According to PBEsol, TiSi2 (Strukturbericht C54), (131) twin boundary, Cl on Si site (area per solute 0.73 nm², axis convention a < b < c) (remark: not checked against measurements) has an energy of the solute at its most stable segregation site minus that on a substitutional site in bulk TiSi2 of -0.28 eV.